Compound	Space group	Functional	ΔHf [eV/atom]	experiment
PdCrO2 delafossite	-	RPBE	-1.26	-
NaFeO2	Pna21	GGA-PBE	-1.52	formation enthalpy = -698.3 kJ/mol, or -1.809 eV/atom (orthorhombic, 298 K)
honeycomb sodium iridate	-	HSE	-1.22	-
Li2BeF4	R-3	rVV10	-3.25	formation enthalpy = -2255.2 kJ/mol, or -3.3391 eV/atom
Ca10Ge16B6O51	Pba2, No. 32	HSEsol	-2.40	-
RuIn3	P42/mnm	GGA-PBE	-0.14	-
β-Bi2Mo2O9	-	B3LYP	-1.83	-
orthorhombic perovskite barium zirconium trisulfide	-	r²SCAN	-2.14	-